DFT results

C12H12F8I2N2 (P2_1/c) by r2SCAN+rVV10 -> volume per atom 11.4 Å³ per atom
Au7In2Ga2 (C2/m) by r²SCAN -> volume per atom 20.0 Å³ per atom
ZnZrTe2 (Amm2) by r²SCAN -> volume per atom 24.0 Å³ per atom
C5H14Cl4N3Sb (P-1) by r2SCAN+rVV10 -> volume per atom 11.8 Å³ per atom